When a Mn atom occupying a Hf lattice site (MnHf) in HfSiO4 (space group I41/amd, #141) (net spin 4 μB at charge -1 and 5 μB at charge -2) is calculated with HISS (remark: such values missed their lab check), the vertical optical emission energy, conduction band to defect, charge -1 before capture is 3.34 eV, the Franck-Condon photoionization energy for electron release from charge -2 is 6.24 eV, the vertical luminescence energy for valence-band hole capture, initial defect charge -2 is 1.97 eV and the optical ionization energy (vertical) for hole detrapping from charge -1 is 4.87 eV.
We ran r2SCAN on the C-Al pair (C_i–Al_Si) in Si (net spin 1 μB at charge 0 and 0 μB at charge -1, in a metastable form at charge 0) (remark: such energies were too low in their lab check) and found that its vertical optical emission energy, conduction band to defect, charge 0 before capture is 0.25 eV, its Franck-Condon photoionization energy for electron release from charge -1 is 0.42 eV, its vertical luminescence energy for valence-band hole capture, initial defect charge -1 is 0.36 eV and its optical ionization energy (vertical) for hole detrapping from charge 0 is 0.52 eV.
When the vacancy-Ba pair (VO–BaHf) in monoclinic HfO2 (space group P21/c, #14) (on the O site with 3 Hf neighbours at a mean 2.08 Å, net spin 0 μB at charge -2 and 1 μB at charge -3) is calculated with r2SCAN (remark: a lower electronic state was found; one charge would lose its carrier to a band; the host also self-traps holes; such energies were too low in their lab check), the vertical luminescence energy for valence-band hole capture, initial defect charge -3 is 3.98 eV.
We ran r2SCAN on a vacancy of O next to a vacancy of O in alpha-quartz SiO2 (space group P3221) (net spin 1 μB at charge +1 and 0 μB at charge 0, in a metastable form at charge 0) (remark: one charge is never the lowest (negative U); such energies were too low in their lab check) and found that its vertical optical emission energy, conduction band to defect, charge +1 before capture is 0.98 eV, its Franck-Condon photoionization energy for electron release from charge 0 is 3.51 eV, its vertical luminescence energy for valence-band hole capture, initial defect charge 0 is 3.10 eV and its optical ionization energy (vertical) for hole detrapping from charge +1 is 5.63 eV.
When a Sr atom occupying a Hf lattice site (SrHf) in HfZrO4 (space group Pc, #7) (net spin 2 μB at charge +2 and 1 μB at charge +1) is calculated with r2SCAN (remark: the same atoms are lower as another defect; such energies were too low in their lab check), the vertical optical emission energy, conduction band to defect, charge +2 before capture is 3.41 eV.
We ran DD-r²SCAN on Co on Ti's site in anatase TiO2 (space group I41/amd) (net spin 1 μB at charge 0 and 2 μB at charge -1, in a metastable form at charge -1) (remark: the same atoms are lower as another defect; a lower electronic state was found; such values missed their lab check) and found that its vertical optical emission energy, conduction band to defect, charge 0 before capture is 1.38 eV and its Franck-Condon photoionization energy for electron release from charge -1 is 3.33 eV.
When the vacancy-La pair (VO–LaAl) in corundum (Al2O3) (net spin 1 μB at charge +1 and 0 μB at charge 0) is calculated with DD-r²SCAN (remark: such values missed their lab check), the vertical optical emission energy, conduction band to defect, charge +1 before capture is 2.79 eV, the Franck-Condon photoionization energy for electron release from charge 0 is 5.73 eV, the vertical luminescence energy for valence-band hole capture, initial defect charge 0 is 4.42 eV and the optical ionization energy (vertical) for hole detrapping from charge +1 is 7.36 eV.
When the vacancy-N pair (VO–NO) in bixbyite In2O3 (net spin 0 μB at charge +3 and 1 μB at charge +2, in a metastable form at charge +2) is calculated with HISS (remark: one charge is never the lowest (negative U); the pair isn't bound at some charges; the host also self-traps holes; such values missed their lab check), the vertical luminescence energy for valence-band hole capture, initial defect charge +2 is 2.34 eV.
We ran HSE06 on an Ir atom occupying a Ga lattice site (IrGa) in beta-Ga2O3 (space group C2/m, #12) (on the Ga site with 6 O neighbours at a mean 2.00 Å, net spin 1 μB at charge +1 and 0 μB at charge 0) (remark: the host also self-traps holes; such energies were too low in their lab check) and found that its vertical luminescence energy for valence-band hole capture, initial defect charge 0 is 1.54 eV and its optical ionization energy (vertical) for hole detrapping from charge +1 is 3.10 eV.
When a Pd atom occupying a Zr lattice site (PdZr) in monoclinic ZrO2 (net spin 1 μB at charge -3 and 0 μB at charge -4) is calculated with HISS (remark: it has rearranged away from the named sites; a lower electronic state was found; the host also self-traps holes; such values missed their lab check), the vertical luminescence energy for valence-band hole capture, initial defect charge -4 is 3.53 eV.
We ran DD-r²SCAN on a W atom occupying an In lattice site (WIn) in InP (net spin 2 μB at charge +1 and 1 μB at charge 0) (remark: such values missed their lab check) and found that its vertical optical emission energy, conduction band to defect, charge +1 before capture is 0.13 eV, its Franck-Condon photoionization energy for electron release from charge 0 is 0.32 eV, its vertical luminescence energy for valence-band hole capture, initial defect charge 0 is 1.16 eV and its optical ionization energy (vertical) for hole detrapping from charge +1 is 1.35 eV.
When a Fe atom occupying a Ga lattice site (FeGa) in GaAs (net spin 5 μB at charge 0 and 4 μB at charge -1) is calculated with r2SCAN (remark: such energies were too low in their lab check), the vertical optical emission energy, conduction band to defect, charge 0 before capture is 0.41 eV, the Franck-Condon photoionization energy for electron release from charge -1 is 0.54 eV, the vertical luminescence energy for valence-band hole capture, initial defect charge -1 is 0.42 eV and the optical ionization energy (vertical) for hole detrapping from charge 0 is 0.55 eV.